monoclinic Ag2PbGeS2Se2 in #5 | MGGAC | hole mass (harmonic mean over directions): 0.612 m_e
tetragonal Cs2AgTlCl5F in #107 | r²SCAN (remark: doubtful) | hole mass (harmonic mean over directions): 0.667 m_e
monoclinic TlHI2 in #15 | r2SCAN+rVV10 (remark: doubtful) | hole mass (harmonic mean over directions): 0.943 m_e
monoclinic Y2SiGeO7 in #11 | SOGGA11 (remark: doubtful) | hole mass (harmonic mean over directions): 4.874 m_e
hexagonal ordered CsCd0.5Zn0.5P in #187 | r²SCAN | hole mass (harmonic mean over directions): 0.189 m_e
monoclinic BaMgPO4F in #15 | PBEsol (remark: doubtful) | hole mass (harmonic mean over directions): 2.145 m_e
rhombohedral ScGaCO in #166 | r²SCAN | hole mass (harmonic mean over directions): 0.299 m_e
tetragonal Li2CaOSe in #123 | r²SCAN | hole mass (harmonic mean over directions): 0.711 m_e